Relaxed structures from a DFT study of interstitial H near the interface of SiO2 on relaxed Si0.25Ge0.75(001)

They can include metastable forms and reference structures, such as a clean host or a free molecule. Learned potentials proposed many of the starting structures, and made any amorphous part.

A periodic cell (Ge70H5O72Si66, charge +1), relaxed in r2SCAN:
213
Lattice="11.2212 0 0 0 11.2212 0 0.0683 0.5976 30.4881" pbc="T T T"
O 10.645 5.54 0.067
O 11.133 0.299 0.316
O 3.58 11.134 0.421
Ge 6.68 1.184 0.501
Ge 1.719 7.486 0.55
O 5.383 9.309 0.461
Si 4.833 4.821 0.729
Si 0.964 1.469 0.794
Si 6.68 6.413 0.772
Si 10.092 10.357 0.835
Si 9.689 4.49 0.878
Si 5.882 8.404 1.742
Si 2.771 0.383 1.804
Ge 5.689 2.939 1.949
Ge 2.933 5.813 1.878
Ge 8.352 0.19 2.022
Ge 0.108 8.667 2.007
Ge 11.07 3.02 2.108
Ge 8.347 5.743 2.305
Ge 4.177 1.604 3.327
Ge 1.468 4.408 3.332
Ge 4.314 7.273 3.296
Ge 7.058 9.837 3.333
Ge 1.608 10.049 3.332
Ge 9.876 7.265 3.435
Ge 9.719 1.591 3.519
Ge 7.042 4.198 3.591
Ge 5.595 0.095 4.696
Ge 0.051 0.146 4.757
Si 2.84 3.009 4.757
Ge 0.047 5.783 4.787
Ge 5.594 5.752 4.794
Si 2.927 8.628 4.755
Si 8.486 8.615 4.827
Si 8.455 2.941 4.994
Ge 1.449 1.605 6.142
Ge 1.486 7.229 6.13
Ge 7.006 1.495 6.194
Si 4.19 4.369 6.17
Si 9.875 4.381 6.211
Ge 7.076 7.175 6.153
Si 4.244 9.978 6.164
Si 9.867 9.982 6.172
Ge 2.856 0.161 7.55
Ge 5.645 8.599 7.548
Ge 0.041 2.988 7.58
Ge 5.598 2.966 7.556
Ge 2.835 5.776 7.564
Ge 8.472 5.767 7.582
Ge 0.037 8.598 7.564
Ge 8.472 11.347 7.582
Ge 4.214 1.583 9.014
Ge 9.85 1.577 8.996
Ge 7.059 4.338 8.987
Ge 1.451 4.367 9.008
Ge 4.234 7.199 8.979
Ge 9.841 7.2 9.008
Ge 1.462 9.978 9.002
Ge 7.063 9.957 9.004
Si 2.852 2.999 10.4
Si 8.476 2.972 10.383
Ge 11.224 5.744 10.405
Ge 5.619 5.756 10.379
Si 2.864 8.588 10.391
Si 8.442 8.591 10.395
Ge 0.031 11.378 10.417
Ge 5.646 11.381 10.406
Si 9.813 9.964 11.742
Ge 1.469 1.615 11.798
Ge 7.089 1.603 11.79
Si 9.825 4.332 11.778
Si 4.219 4.37 11.768
Ge 1.458 7.16 11.758
Ge 7.036 7.185 11.77
Si 4.244 9.965 11.757
Ge 8.427 5.727 13.144
Ge 11.186 8.546 13.087
Ge 11.246 3.011 13.216
Ge 5.661 3.056 13.16
Ge 2.83 5.718 13.202
Ge 5.593 8.575 13.188
Ge 2.911 11.389 13.151
Ge 8.489 11.368 13.183
Ge 1.393 9.961 14.415
Ge 4.344 1.61 14.578
Ge 9.845 1.604 14.633
Ge 9.839 7.093 14.551
Ge 4.142 7.189 14.63
Ge 7.09 9.923 14.578
Ge 1.451 4.345 14.726
Ge 7 4.463 14.68
Si 8.514 8.531 15.931
Si 2.667 8.598 15.912
Ge 0.084 11.349 15.949
Si 2.886 2.873 16.045
Si 8.429 3.023 15.982
Ge 5.76 11.368 15.996
Ge 11.244 5.822 16.132
Ge 5.564 5.921 16.137
Ge 3.773 10.371 17.025
Si 2.041 0.858 17.12
Si 10.314 9.518 17.113
Si 7.217 1.556 17.336
Si 0.839 7.84 17.252
Si 4.267 4.3 17.383
Si 7.057 7.391 17.418
Ge 9.902 4.212 17.482
H 10.919 3.169 17.971
O 8.421 0.909 18.287
O 7.729 6.282 18.392
O 6.484 8.559 18.442
Si 5.551 2.669 18.541
O 3.298 5.08 18.506
H 3.971 10.015 18.494
O 9.902 9.952 18.656
O 1.862 0.797 18.782
O 1.034 7.71 18.903
O 4.366 1.61 18.974
Si 8.88 5.51 19.22
Si 9.008 11.091 19.378
Si 2.929 1.585 19.713
O 0.887 5.222 19.655
O 2.268 3.038 19.847
Si 2.376 4.62 19.757
O 9.942 6.622 19.766
O 6.227 3.166 19.931
Si 6.649 9.164 19.937
Si 0.324 6.71 19.958
O 7.708 10.377 20.042
O 9.955 0.632 20.478
O 8.158 4.838 20.519
O 5.207 9.695 20.488
Si 6.711 4.273 20.981
O 5.579 5.43 21.028
O 7.136 7.998 20.977
O 3.19 0.995 21.182
O 2.975 5.109 21.169
O 3.948 7.507 21.242
O 0.662 7.162 21.472
Si 4.215 5.976 21.683
Si 4.407 8.984 21.713
Si 10.556 11.482 21.945
O 3.115 9.819 22.189
O 10.05 9.967 22.172
O 0.945 11.463 22.187
O 6.851 3.525 22.398
Si 2.554 11.337 22.363
Si 6.923 7.977 22.582
O 5.519 8.753 22.904
Si 0.484 6.898 23.046
O 9.915 1.256 23.05
O 6.907 6.461 23.14
O 10.97 5.484 23.35
O 4.227 5.842 23.3
O 8.132 8.666 23.355
Si 9.648 9.138 23.48
O 10.736 7.99 23.718
O 3.096 0.626 23.807
O 1.898 6.95 23.81
Si 6.556 3.066 23.907
O 5.186 2.232 24.053
Si 9.332 1.957 24.378
O 7.725 2.05 24.366
O 9.909 3.446 24.47
Si 3.205 6.289 24.47
Si 10.12 5.011 24.632
Si 7.144 5.924 24.647
O 6.524 4.431 24.809
O 9.629 10.046 24.784
Si 4.088 1.36 24.854
O 8.744 5.819 24.878
O 2.832 4.985 25.341
O 3.902 7.386 25.43
O 9.779 1.192 25.739
O 3.188 2.394 25.71
O 6.51 7.007 25.692
O 4.786 11.566 25.927
O 10.985 5.272 25.989
Si 10.198 10.879 25.996
O 0.593 10.742 26.104
Si 3.223 3.841 26.396
Si 5.163 7.594 26.417
O 5.189 9.149 26.878
O 4.649 4.13 27.102
Si 4.514 10.597 27.208
O 9.565 10.249 27.357
O 2.899 10.498 27.371
Si 1.397 11.022 27.485
O 2.123 3.833 27.569
Si 10.893 5.145 27.564
O 1.195 1.372 27.797
O 4.992 6.686 27.754
O 9.322 5.882 27.997
O 10.902 3.642 28.146
H 9.516 6.876 28.106
O 6.879 4.816 28.22
Si 5.268 5.149 28.181
O 0.697 6.16 28.271
Si 1.13 2.863 28.373
O 5.056 11.17 28.642
Si 10.302 9.722 28.688
O 0.641 10.176 28.654
O 10.35 8.083 28.806
Si 8.035 5.478 29.102
Si 0.294 7.112 29.548
O 4.637 4.94 29.648
H 7.43 2.341 29.742
O 7.526 6.874 29.736
O 1.524 2.848 29.924
O 9.515 10.301 29.959
O 8.739 4.499 30.164
Si 5.111 11.349 30.28
H 2.765 9.093 30.446

A periodic cell (Ge70H5O72Si66, charge +1), relaxed in r2SCAN:
213
Lattice="11.2212 0 0 0 11.2212 0 0.0683 0.5976 30.4881" pbc="T T T"
O 10.584 5.52 0.076
O 11.153 0.314 0.32
O 5.393 9.304 0.434
O 3.576 11.116 0.429
Ge 6.673 1.19 0.484
Ge 1.691 7.478 0.523
Si 4.826 4.843 0.679
Si 6.739 6.418 0.699
Si 0.984 1.485 0.807
Si 9.639 4.457 0.904
Si 10.076 10.416 0.852
Si 5.91 8.396 1.704
Si 2.775 0.383 1.811
Ge 5.679 2.958 1.911
Ge 2.945 5.83 1.869
Ge 8.336 0.231 2.042
Ge 0.082 8.675 1.976
Ge 11.07 3.026 2.115
Ge 8.329 5.75 2.316
Ge 4.183 1.62 3.313
Ge 1.47 4.421 3.322
Ge 4.327 7.29 3.276
Ge 7.057 9.841 3.319
Ge 1.593 10.048 3.314
Ge 9.866 7.274 3.427
Ge 9.719 1.611 3.535
Ge 7.014 4.204 3.582
Ge 5.594 0.106 4.683
Si 2.839 3.018 4.746
Si 2.926 8.638 4.737
Ge 0.044 0.146 4.753
Ge 0.046 5.796 4.776
Ge 5.578 5.76 4.788
Si 8.481 8.626 4.82
Si 8.441 2.961 4.99
Ge 1.444 1.613 6.129
Ge 1.486 7.238 6.119
Ge 7.068 7.183 6.142
Si 4.236 9.992 6.149
Ge 7.002 1.502 6.187
Si 4.18 4.376 6.166
Si 9.867 4.397 6.201
Si 9.861 9.988 6.17
Ge 2.85 0.171 7.541
Ge 5.591 2.973 7.548
Ge 5.635 8.608 7.534
Ge 0.032 2.996 7.566
Ge 2.826 5.783 7.559
Ge 8.465 5.779 7.575
Ge 0.035 8.604 7.556
Ge 8.467 11.355 7.576
Ge 4.207 1.591 9.007
Ge 9.844 1.585 8.988
Ge 7.053 4.345 8.978
Ge 1.441 4.373 9
Ge 4.227 7.208 8.97
Ge 9.837 7.208 9.002
Ge 1.456 9.986 8.994
Ge 7.054 9.964 8.994
Si 2.844 3.005 10.393
Si 8.469 2.978 10.374
Ge 11.215 5.749 10.399
Ge 5.612 5.763 10.369
Si 2.857 8.595 10.383
Si 8.435 8.598 10.386
Ge 0.025 11.385 10.409
Ge 5.638 11.387 10.398
Ge 1.451 7.166 11.75
Si 4.237 9.971 11.749
Si 9.806 9.971 11.733
Ge 1.462 1.621 11.791
Ge 7.083 1.609 11.782
Si 9.818 4.336 11.771
Si 4.212 4.377 11.759
Ge 7.03 7.191 11.761
Ge 8.419 5.731 13.136
Ge 11.178 8.55 13.079
Ge 2.903 11.394 13.143
Ge 11.238 3.015 13.209
Ge 5.654 3.062 13.152
Ge 2.823 5.723 13.194
Ge 5.585 8.579 13.179
Ge 8.482 11.374 13.176
Ge 1.386 9.965 14.408
Ge 9.831 7.094 14.543
Ge 4.336 1.615 14.569
Ge 9.837 1.609 14.627
Ge 4.136 7.193 14.624
Ge 7.082 9.927 14.569
Ge 1.444 4.349 14.719
Ge 6.994 4.468 14.674
Si 8.502 8.531 15.92
Si 2.659 8.602 15.904
Ge 0.076 11.351 15.942
Si 2.878 2.878 16.037
Si 8.423 3.028 15.976
Ge 5.751 11.372 15.984
Ge 11.236 5.823 16.125
Ge 5.557 5.924 16.132
Ge 3.766 10.375 17.017
Si 2.034 0.862 17.112
Si 10.304 9.515 17.098
Si 0.832 7.842 17.244
Si 7.208 1.557 17.325
Si 4.259 4.303 17.377
Si 7.051 7.391 17.416
Ge 9.897 4.213 17.48
H 10.917 3.169 17.96
O 8.412 0.902 18.267
O 7.728 6.278 18.384
O 6.479 8.552 18.445
Si 5.544 2.672 18.534
O 3.293 5.085 18.5
H 3.968 10.019 18.486
O 9.884 9.938 18.64
O 1.854 0.802 18.773
O 1.024 7.716 18.894
O 4.359 1.615 18.97
Si 8.876 5.511 19.22
Si 8.996 11.083 19.36
Si 2.92 1.59 19.706
O 0.884 5.23 19.651
O 2.261 3.044 19.837
Si 2.372 4.627 19.754
O 9.938 6.625 19.763
O 6.227 3.172 19.918
Si 6.642 9.162 19.94
Si 0.319 6.718 19.956
O 7.696 10.38 20.032
O 9.955 0.621 20.45
O 8.152 4.841 20.519
O 5.199 9.69 20.487
Si 6.706 4.272 20.978
O 5.574 5.429 21.029
O 7.135 8.004 20.986
O 3.176 0.998 21.174
O 2.973 5.112 21.164
O 3.949 7.506 21.26
O 0.66 7.176 21.466
Si 4.213 5.972 21.692
Si 4.404 8.986 21.72
Si 10.545 11.467 21.919
O 10.03 9.955 22.15
O 3.112 9.824 22.19
O 0.932 11.448 22.172
O 6.838 3.515 22.39
Si 2.541 11.338 22.355
Si 6.918 7.982 22.593
O 5.519 8.769 22.909
O 9.894 1.238 23.015
Si 0.493 6.912 23.044
O 6.884 6.467 23.149
O 4.218 5.824 23.307
O 10.995 5.496 23.351
O 8.13 8.663 23.371
Si 9.646 9.139 23.473
O 10.747 8.007 23.716
O 3.073 0.64 23.798
O 1.914 6.983 23.796
Si 6.551 3.058 23.903
O 5.169 2.242 24.055
O 7.697 2.006 24.343
Si 9.307 1.963 24.327
O 9.831 3.466 24.346
Si 3.198 6.294 24.472
Si 10.119 5.007 24.614
Si 7.159 5.924 24.651
Si 4.063 1.374 24.847
O 6.559 4.42 24.807
O 8.762 5.854 24.845
O 9.642 10.068 24.767
O 2.791 4.999 25.341
O 3.907 7.382 25.433
O 9.796 1.233 25.698
O 3.168 2.413 25.699
O 6.51 6.99 25.707
O 4.739 11.57 25.926
O 10.978 5.152 25.978
Si 10.2 10.922 25.966
O 0.588 10.771 26.115
Si 3.212 3.859 26.389
Si 5.167 7.595 26.421
O 5.199 9.159 26.863
O 4.647 4.183 27.063
Si 4.498 10.589 27.203
O 9.533 10.31 27.335
O 2.885 10.445 27.393
Si 1.396 11.004 27.5
O 2.172 3.817 27.606
Si 10.736 5.103 27.557
O 4.982 6.723 27.78
O 1.225 1.337 27.88
O 9.234 5.611 27.928
O 10.946 3.609 28.175
Si 5.206 5.175 28.201
O 0.553 6.198 28.208
Si 1.162 2.863 28.4
O 6.779 4.816 28.367
O 0.6 10.097 28.627
O 5.038 11.177 28.634
Si 10.232 9.847 28.694
O 10.148 8.158 28.994
Si 8.089 5.427 29.052
H 9.245 7.813 29.255
O 4.482 4.971 29.633
Si 0.264 7.034 29.554
H 7.437 2.315 29.722
O 7.719 6.915 29.705
O 9.451 10.449 29.942
O 1.571 2.861 29.953
O 8.669 4.471 30.235
Si 5.104 11.349 30.271
H 2.714 9.066 30.352

A periodic cell (Ge70H5O72Si66, charge -1), relaxed in r2SCAN:
213
Lattice="11.2212 0 0 0 11.2212 0 0.0683 0.5976 30.4881" pbc="T T T"
H 2.707 8.463 0.221
O 11.127 0.323 0.4
Ge 6.692 1.19 0.503
Ge 1.627 7.39 0.502
O 5.409 9.323 0.464
O 3.596 11.142 0.463
Si 9.802 4.656 0.733
Si 4.771 4.852 0.745
Si 6.696 6.388 0.7
Si 0.976 1.488 0.832
Si 10.082 10.356 0.839
Si 5.902 8.379 1.712
Si 2.773 0.383 1.836
Ge 5.69 2.962 1.92
Ge 2.906 5.855 1.921
Ge 8.356 0.203 2.038
Ge 0.106 8.641 1.98
Ge 11.084 3.121 2.054
Ge 8.406 5.788 2.238
Ge 4.194 1.627 3.329
Ge 4.325 7.284 3.3
Ge 7.061 9.836 3.328
Ge 1.583 10.036 3.32
Ge 1.488 4.417 3.352
Ge 9.866 7.309 3.441
Ge 9.742 1.659 3.472
Ge 7.089 4.239 3.527
Ge 5.599 0.101 4.689
Ge 0.056 0.184 4.726
Si 2.933 8.645 4.749
Si 2.852 3.019 4.77
Ge 0.042 5.802 4.775
Ge 5.63 5.768 4.768
Si 8.485 8.637 4.844
Si 8.463 2.971 4.967
Ge 1.454 1.614 6.143
Ge 1.49 7.239 6.12
Ge 7.02 1.513 6.171
Si 4.221 4.386 6.156
Si 9.878 4.401 6.205
Ge 7.082 7.187 6.159
Si 4.243 9.992 6.164
Si 9.876 10.019 6.16
Ge 5.612 2.975 7.547
Ge 0.044 8.619 7.55
Ge 5.644 8.608 7.546
Ge 8.478 0.148 7.575
Ge 2.857 0.172 7.553
Ge 0.045 3.004 7.574
Ge 2.849 5.787 7.55
Ge 8.479 5.781 7.587
Ge 4.222 1.595 9.01
Ge 9.855 1.591 8.995
Ge 7.067 4.345 8.987
Ge 1.461 4.378 9.001
Ge 4.234 7.209 8.98
Ge 9.851 7.216 9.005
Ge 1.466 9.984 9.004
Ge 7.069 9.97 8.997
Si 2.857 3.007 10.402
Si 8.481 2.978 10.388
Ge 5.619 5.759 10.378
Ge 11.233 5.754 10.403
Si 2.864 8.592 10.398
Si 8.447 8.601 10.395
Ge 0.031 11.383 10.417
Ge 5.649 11.387 10.405
Si 9.816 9.969 11.748
Ge 1.471 1.619 11.798
Ge 7.093 1.606 11.794
Si 9.833 4.336 11.778
Si 4.222 4.376 11.775
Ge 1.46 7.164 11.768
Ge 7.039 7.188 11.768
Si 4.246 9.97 11.759
Ge 8.428 5.724 13.143
Ge 11.185 8.546 13.098
Ge 11.247 3.011 13.222
Ge 5.662 3.057 13.167
Ge 2.831 5.719 13.214
Ge 5.591 8.572 13.189
Ge 2.909 11.389 13.155
Ge 8.489 11.37 13.192
Ge 1.395 9.959 14.428
Ge 4.34 1.61 14.582
Ge 9.846 1.604 14.645
Ge 9.838 7.081 14.557
Ge 4.145 7.189 14.644
Ge 7.086 9.918 14.579
Ge 1.45 4.342 14.738
Ge 7.005 4.462 14.689
Si 8.5 8.512 15.929
Si 2.664 8.593 15.93
Si 8.428 3.02 15.999
Ge 0.082 11.343 15.967
Ge 5.754 11.363 15.996
Si 2.884 2.869 16.057
Ge 11.24 5.812 16.149
Ge 5.565 5.915 16.152
Ge 3.772 10.369 17.04
Si 2.041 0.856 17.137
Si 10.304 9.49 17.097
Si 7.209 1.542 17.339
Si 0.836 7.828 17.271
Si 4.264 4.295 17.398
Si 7.057 7.378 17.443
Ge 9.9 4.205 17.511
H 10.922 3.16 17.988
O 8.418 0.876 18.269
O 7.738 6.267 18.41
O 3.298 5.083 18.518
O 6.482 8.533 18.479
H 3.979 10.018 18.509
Si 5.552 2.664 18.555
O 9.852 9.883 18.635
O 1.864 0.8 18.799
O 1.017 7.717 18.925
O 4.368 1.613 19.011
Si 8.88 5.502 19.257
Si 8.995 11.047 19.358
Si 2.922 1.59 19.739
O 0.892 5.235 19.674
Si 2.379 4.63 19.778
O 9.941 6.616 19.795
O 2.266 3.046 19.854
O 6.255 3.175 19.923
Si 0.322 6.719 19.999
Si 6.642 9.147 19.973
O 7.688 10.374 20.045
O 9.99 0.556 20.425
O 5.196 9.678 20.51
O 8.155 4.84 20.557
Si 6.709 4.259 21.014
O 7.142 8.006 21.028
O 5.571 5.409 21.057
O 3.163 1 21.207
O 2.978 5.117 21.184
O 3.968 7.499 21.307
O 0.658 7.172 21.507
Si 4.219 5.962 21.74
Si 4.412 8.986 21.761
Si 10.541 11.402 21.912
O 10.047 9.884 22.147
O 3.118 9.826 22.214
O 0.925 11.424 22.189
O 6.824 3.479 22.409
Si 2.534 11.336 22.395
Si 6.927 7.986 22.641
O 5.534 8.792 22.942
O 9.817 1.161 22.955
Si 0.512 6.913 23.098
O 6.86 6.467 23.175
O 4.211 5.798 23.346
O 11.06 5.481 23.404
O 8.142 8.66 23.418
Si 9.663 9.137 23.523
O 3.057 0.645 23.829
O 1.952 7.028 23.805
O 10.752 7.993 23.766
Si 6.544 3.027 23.932
O 9.68 3.46 24.041
O 5.147 2.239 24.07
Si 9.271 1.933 24.259
O 7.657 1.932 24.356
Si 3.203 6.306 24.518
Si 10.083 4.914 24.564
Si 7.175 5.911 24.675
O 6.586 4.398 24.82
O 8.782 5.853 24.791
O 9.676 10.116 24.77
Si 4.04 1.391 24.891
O 2.742 5.03 25.371
O 3.954 7.379 25.453
O 9.866 1.291 25.623
O 3.15 2.462 25.692
O 6.538 6.974 25.73
O 10.841 4.763 25.958
Si 10.233 10.972 25.991
O 4.716 11.585 25.961
O 0.618 10.785 26.121
Si 3.157 3.889 26.431
Si 5.202 7.588 26.464
O 5.239 9.162 26.867
O 4.594 4.212 27.096
Si 4.492 10.571 27.228
O 2.894 10.374 27.388
O 9.554 10.429 27.354
Si 1.423 10.999 27.523
O 2.123 3.838 27.636
Si 10.606 4.88 27.553
O 1.416 1.359 27.799
O 9.095 5.418 27.831
O 5.019 6.715 27.811
O 0.46 5.918 28.083
O 10.872 3.394 28.201
H 1.417 7.938 28.246
Si 5.178 5.162 28.265
Si 1.159 2.819 28.41
O 6.713 4.692 28.449
O 10.286 8.18 28.748
Si 10.257 9.775 28.676
O 0.581 10.305 28.709
O 5.029 11.173 28.654
Si 8.036 5.398 29.052
Si 0.393 7.208 29.105
O 4.419 5.014 29.685
O 7.51 6.826 29.684
H 7.472 2.334 29.76
O 1.589 2.8 29.959
O 9.47 10.381 29.954
O 8.727 4.529 30.249
O 10.762 6.244 30.343
Si 5.11 11.358 30.29

A periodic cell (Ge70H5O72Si66, charge -1), relaxed in r2SCAN:
213
Lattice="11.2212 0 0 0 11.2212 0 0.0683 0.5976 30.4881" pbc="T T T"
H 2.722 8.493 0.055
O 10.57 5.676 0.165
O 11.161 0.346 0.383
O 3.603 11.139 0.447
Ge 6.693 1.199 0.507
Ge 1.69 7.457 0.503
O 5.403 9.322 0.476
Si 4.8 4.831 0.718
Si 6.687 6.384 0.732
Si 0.994 1.526 0.812
Si 10.098 10.396 0.802
Si 9.664 4.537 0.869
Si 5.898 8.377 1.724
Si 2.777 0.396 1.814
Ge 5.679 2.951 1.936
Ge 2.914 5.834 1.876
Ge 8.359 0.197 2.026
Ge 0.104 8.665 1.958
Ge 11.059 3.066 2.106
Ge 8.323 5.754 2.329
Ge 4.186 1.613 3.334
Ge 1.467 4.421 3.335
Ge 4.308 7.271 3.294
Ge 7.063 9.832 3.325
Ge 1.584 10.045 3.313
Ge 9.867 7.287 3.418
Ge 9.72 1.617 3.511
Ge 7.022 4.205 3.596
Ge 0.044 0.154 4.746
Si 2.917 8.633 4.744
Ge 5.597 11.312 4.691
Si 2.836 3.015 4.758
Ge 0.035 5.797 4.777
Ge 5.577 5.754 4.799
Si 8.488 8.621 4.83
Si 8.443 2.946 4.993
Ge 1.444 1.604 6.138
Ge 1.479 7.23 6.126
Ge 7.072 7.175 6.149
Ge 7.004 1.491 6.195
Si 4.183 4.368 6.179
Si 9.868 4.387 6.205
Si 4.236 9.977 6.159
Si 9.865 9.991 6.173
Ge 2.851 0.159 7.549
Ge 5.637 8.595 7.545
Ge 0.034 2.987 7.575
Ge 5.593 2.959 7.558
Ge 2.823 5.774 7.567
Ge 8.465 5.766 7.583
Ge 0.033 8.598 7.563
Ge 8.467 11.345 7.586
Ge 4.209 1.575 9.018
Ge 9.847 1.573 8.997
Ge 7.056 4.33 8.988
Ge 1.444 4.36 9.012
Ge 4.228 7.193 8.981
Ge 9.838 7.196 9.011
Ge 7.058 9.95 9.006
Ge 1.459 9.971 9.004
Si 2.846 2.989 10.408
Si 8.472 2.962 10.387
Ge 5.612 5.745 10.381
Ge 11.218 5.734 10.411
Si 2.858 8.578 10.397
Si 8.437 8.582 10.401
Ge 0.026 11.368 10.42
Ge 5.639 11.369 10.412
Si 9.811 9.952 11.75
Ge 1.464 1.6 11.805
Ge 7.087 1.59 11.797
Si 9.823 4.316 11.783
Si 4.216 4.359 11.776
Ge 1.454 7.148 11.768
Ge 7.032 7.17 11.774
Si 4.239 9.951 11.763
Ge 8.423 5.707 13.146
Ge 11.18 8.53 13.101
Ge 5.657 3.042 13.169
Ge 11.239 2.993 13.226
Ge 2.826 5.702 13.215
Ge 5.585 8.557 13.195
Ge 2.903 11.37 13.159
Ge 8.486 11.354 13.193
Ge 1.392 9.94 14.434
Ge 4.338 1.589 14.581
Ge 9.844 1.583 14.65
Ge 9.834 7.063 14.56
Ge 4.142 7.169 14.648
Ge 7.084 9.904 14.582
Ge 1.445 4.324 14.737
Ge 7.003 4.446 14.69
Si 8.497 8.498 15.931
Si 2.663 8.573 15.933
Si 8.427 3.005 15.998
Ge 0.081 11.323 15.974
Ge 5.756 11.351 16.001
Si 2.88 2.847 16.05
Ge 11.239 5.795 16.152
Ge 5.571 5.899 16.153
Ge 3.775 10.348 17.04
Si 2.044 0.835 17.142
Si 10.303 9.469 17.102
Si 7.216 1.529 17.346
Si 0.838 7.808 17.281
Si 4.27 4.267 17.379
Ge 9.902 4.184 17.508
Si 7.058 7.37 17.453
H 10.924 3.135 17.973
O 8.437 0.862 18.257
O 7.752 6.254 18.401
O 3.312 5.069 18.49
O 6.487 8.52 18.493
H 3.985 9.993 18.508
Si 5.551 2.645 18.556
O 9.847 9.86 18.637
O 1.874 0.775 18.802
O 1.026 7.693 18.932
O 4.382 1.578 19.013
Si 8.889 5.484 19.254
Si 9.004 11.037 19.358
O 0.906 5.199 19.631
Si 2.935 1.567 19.742
O 2.29 3.029 19.826
Si 2.397 4.612 19.752
O 9.958 6.59 19.786
O 6.221 3.206 19.915
Si 0.339 6.676 19.998
Si 6.647 9.148 19.986
O 7.686 10.382 20.038
O 10.007 0.542 20.416
O 8.16 4.822 20.546
O 5.202 9.682 20.521
Si 6.698 4.284 21.006
O 5.596 5.469 21.033
O 7.16 8.019 21.044
O 3.159 0.998 21.218
O 3.007 5.103 21.151
O 3.939 7.514 21.277
O 0.691 7.069 21.512
Si 4.224 5.982 21.709
Si 4.404 8.985 21.764
Si 10.538 11.372 21.91
O 10.097 9.831 22.099
O 3.117 9.833 22.225
O 0.919 11.444 22.214
O 6.78 3.506 22.398
Si 2.53 11.341 22.414
Si 6.945 8.002 22.66
O 9.741 1.076 22.947
O 5.519 8.76 22.944
Si 0.508 6.813 23.105
O 6.95 6.485 23.195
O 4.232 5.821 23.312
O 11.1 5.375 23.437
O 8.126 8.757 23.422
Si 9.691 9.099 23.481
O 10.684 7.875 23.685
O 3.062 0.648 23.845
O 1.942 6.984 23.823
Si 6.509 3.059 23.924
O 9.622 3.407 23.956
O 5.085 2.316 24.065
Si 9.199 1.895 24.229
O 7.583 1.917 24.32
Si 3.222 6.279 24.502
Si 10.12 4.793 24.604
Si 7.234 5.911 24.699
O 9.849 10.06 24.728
O 6.581 4.421 24.816
O 8.829 5.769 24.846
Si 4.049 1.399 24.901
O 2.82 4.971 25.338
O 3.961 7.361 25.441
O 9.75 1.241 25.605
O 6.562 6.997 25.726
O 3.156 2.401 25.787
O 4.809 11.593 25.921
O 10.862 4.428 25.966
Si 10.273 10.971 25.954
O 0.663 10.958 26.109
Si 3.219 3.87 26.45
Si 5.207 7.593 26.448
H 10.801 6.626 26.494
O 5.168 9.168 26.872
O 4.686 4.188 27.062
Si 4.52 10.631 27.215
O 9.633 10.333 27.304
Si 10.771 5.379 27.367
O 2.913 10.642 27.405
Si 1.416 11.219 27.528
O 2.236 3.918 27.687
O 5.026 6.714 27.794
O 1.199 1.544 27.875
O 9.227 5.704 27.948
Si 5.263 5.159 28.214
O 10.953 3.864 28.306
O 6.822 4.766 28.349
Si 1.1 3.068 28.448
O 0.735 6.123 28.371
Si 10.344 9.803 28.663
O 0.665 10.324 28.658
O 5.099 11.178 28.654
O 10.406 8.219 28.899
Si 8.106 5.473 29.038
Si 0.225 7.107 29.507
O 4.539 4.97 29.654
O 7.516 6.854 29.743
H 7.462 2.366 29.77
O 9.514 10.453 29.895
O 1.597 2.914 29.996
O 8.675 4.527 30.257
Si 5.129 11.359 30.287
